formula & symmetry & system & method & remark & isotropic component of the boron-11 hyperfine interaction [MHz] & ¹¹B anisotropic hyperfine constant b (A∥ = a + 2b) [MHz] \\
\hline
h-boron nitride & #194 & Be$_\text{B}$ center, at the measured lattice, charge 0, spin 1/2, about C2v symmetry, nucleus: B with 3 N at 1.44 to 1.45 Å, 1.44 Å from the atom with the most spin, mean of 2 alike & r²SCAN on HSE06 geometries & in a test radical the isotropic part was over 25% off the all-electron value & -13.2 & 1.75 \\